Simulation summary

At the HSE06 hybrid DFT level, the neutral nickel vacancy (next to 4 Co, 2 Cu and 6 Ni) in Cu3Ni4Co (P2/m, monoclinic) (32-site supercell) (remark: doubtful: the cells may be in different spin or electronic states, so their differences needn't come from the stated change) shows a spin polarization near EF of -14.21 % and a cell spin magnetic moment of 19.64 μB.

At the r²SCAN+rVV10+SOC level, GaInSe2Te2 (P1, triclinic) shows an electron effective mass of 0.23 m₀.

At the HSE06+D3(BJ) level, zinc substituting for gallium (site 4 of 4) in Ga4SeS3 (P-6m2, hexagonal) (1 out of 24) shows a calculated largest gap near EF of 1.696 eV, a calculated HOMO-LUMO energy gap ΔEHL of 0.000 eV and a maximum site-projected spin moment of 0.119 μB.

At the DFT (PBEsol) level, Zr substituting for Hf (site 2 of 2) in HfAs (R3m) (1 in 14) shows an electronic density of states near the Fermi level (within about 0.4 eV) of 0.281 states/eV per atom.

According to DFT (PBEsol), a (0 0 1) slab of PdFeSb4 (P2_1/c, monoclinic) (9.6 Å thick film) has an electronic density of states near the Fermi level (within about 0.2 eV) of 0.522 states/eV per atom.

At the rMS-RPBEl level, Al2GaB2As5 (R3m, rhombohedral) shows a calculated lowest direct bandgap of 0.520 eV.

At the HSE12s level, a two-dimensional structure of Ni2TaTe2 (Pnma, orthorhombic) (2-layer stack) shows a vacuum work function of 4.59 eV.

According to MACE-MPA-0 (machine-learned potential), a (10-10) slab of MoWC (P-3m1, trigonal) (10.5 Å thick film) has a specific surface energy of 3.12 J/m^2.